Simulation summary

Formula	Symmetry	Case	Functional	Remark	Result
K2P2O5F2	#15	antimony substitutional on phosphorus, 1 in 8	HSE06	-	a-axis length 13.02 Å; b-axis length 7.964 Å; c-axis lattice parameter 7.328 Å; mean distance between the dopant and its 4 nearest neighbours 1.864 Å; ΔV_atom/V_atom 3.185 %
CaAuInGa	#12	(100) slab, 15.6 Å film	r2SCAN	-	WF 3.19 eV
PdAu3In2	C2/m	(100) surface, 5.9 Å film	LDA	doubtful: it includes the strain energy of another functional's geometry	E_surf 1.45 J/m^2
IrMoO5	#38	niobium substitutional on molybdenum, 1 in 4	r2SCAN	-	a-axis length 3.753 Å; b-axis length 3.907 Å; c-axis lattice parameter 12.44 Å; mean distance between the dopant and its 6 nearest neighbours 1.981 Å; ΔV_atom/V_atom 0.743 %
Ca2Pt3AuGe4	#21	-	r2SCAN	-	a-axis length 6.173 Å; b-axis length 6.180 Å; c-axis lattice parameter 10.06 Å
BaMgCu2	#166	-	PBEsol	-	c13 18.57 GPa; c33 57.12 GPa; c44 11.95 GPa; ν (Hill average) 0.324; longitudinal wave velocity of the polycrystalline aggregate 3.506 km s⁻¹; transverse acoustic velocity vT in polycrystalline form 1.791 km s⁻¹
CsNaCd2Sb2	#164	(11-20) slab, 9.7 Å film	r²SCAN-L	-	theoretical bandgap energy 0.82 eV
BaLaSi2	#63	-	MACE-MPA-0 (machine-learned potential)	-	formation energy per atom -0.60 eV/atom
Sc5BiSe4	#71	-	HSE06	-	density of states N(E) averaged over approximately EF ± 0.4 eV 0.463 states/eV per atom
Y3Rh2NiIn3	#157	scandium substitutional on yttrium, 1 in 9	rev-vdW-DF2	doubtful: it includes the strain energy of another functional's geometry	substitution energy E_sub 0.26 eV
TiS2	#141	bismuth substitutional on titanium, 1 in 8	PBEsol	-	c-axis lattice parameter 9.871 Å; mean distance between the dopant and its 6 nearest neighbours 2.702 Å; ΔV_atom/V_atom 6.657 %
BeCN2	I-4m2	(100) surface, 8.9 Å film	HISS	-	theoretical bandgap energy 6.02 eV